When the band of the Si-O stretch of OH bonded to Si (mixed with the bend of OH bonded to Si; motion of the slab's own bonds; the higher in wavenumber of 2 such; one mode per cell) at the reacting site before the step O-H* + SiMe2(NMe2)2 → O-SiMe(NMe2)2* + CH4 on amorphous SiO2 with 4.1 OH per nm² (1.5 nm² cell) is calculated with PBEsol (remark: not checked against measurements; one small patch, and a learned potential made the glass), the per-cell infrared absorption intensity for light polarized normal to the surface is 0.0 km/mol.